Computed values

Ba2VSe5 (Cm) by r²SCAN+rVV10 → permittivity at 633 nm (ε1) 7.9, permittivity at 633 nm (ε2) 5.8
Ca3CuGa3Si2 (P-62m) by DFT-r2SCAN → mean Bader basin volume (Ca) 13.4 Å³, mean Bader basin volume (Cu) 19.1 Å³, mean Bader basin volume (Ga) 20.9 Å³, mean Bader basin volume (Si) 27.6 Å³
monoclinic Li3Cd2PtO6 (C2/m, monoclinic) by DFT-r2SCAN → field gradient Vzz (Cd) 4.97 ×10²¹ V/m², field gradient's asymmetry (Cd) 0.23
tetragonal CaCu2Si2 (I4/mmm, tetragonal) by DFT-r2SCAN → interband ε2 (3 eV) 11, interband ε2 (5 eV) 7.0
Mg5Ga4Ge (P4/mmm) by DFT-r2SCAN → width of hyperbolic range 0.10 eV, mean interband ε2 from 800 to 2500 nm 26
rhombohedral CaMgAg2 (R-3m, rhombohedral) by DFT-r2SCAN → shear modulus 17.3 GPa, Young's modulus 44.1 GPa, Poisson ratio 0.28, density 5.09 g/cm³, hydrostatic bulk modulus 24.0 GPa, universal anisotropy index 2.7
monoclinic KScGeSe3 (P2_1/m, monoclinic) by r²SCAN+rVV10 → quadrupole coupling size (Sc) 1.83 MHz, highest NQR line (Sc) 0.388 MHz, field gradient Vzz (Ge) -7.48 ×10²¹ V/m², field gradient's asymmetry (Ge) 0.37, quadrupole coupling size (Ge) 35.4 MHz, highest NQR line (Ge) 5.84 MHz
cubic Zr3In (Pm-3n, cubic) by DFT-r2SCAN (remark: metallic, and in good metals electrons carry most of the heat) → electronic thermal conductivity by Wiedemann Franz at 300 K 12 W/(m K), bulk over shear modulus 1.88, longitudinal sound speed 4.91 km/s, transverse sound speed 2.74 km/s, mean sound speed 3.05 km/s, Debye temperature 322 K, minimum lattice thermal conductivity 0.73 W/(m K)
monoclinic CsNb2PS10 (Pc, monoclinic) by r²SCAN+rVV10 shifted to the HSE06 gap → calculated onset above band gap 0.08 eV, onset of direct absorption at 10 per μm 3.24 eV, direct absorption at 589 nm 0.00 per μm, efficiency of an ideal solar cell 0.5 μm thick by direct absorption 10.8 %
rhombohedral LiPd2S3 (R-3m, rhombohedral) by r²SCAN+rVV10 → electron mass (in the ab plane) 0.36 m_e, electron mass (along c) 0.31 m_e
triclinic RbAg2NbBr8 (P-1, triclinic) by r²SCAN+rVV10 → formation energy -0.93 eV/atom
monoclinic Ti3Ni2Ga4 (C2/m, monoclinic) by DFT-r2SCAN → electrons per atom (filled shells, Ti 3d) 2.9, band centre from the Fermi level (filled shells, Ti 3d) -1.91 eV, electrons per atom (filled shells, Ni 3d) 8.8, band centre from the Fermi level (filled shells, Ni 3d) -2.33 eV, electrons per atom (filled shells, Ga 4s) 1.1, band centre from the Fermi level (filled shells, Ga 4s) -7.23 eV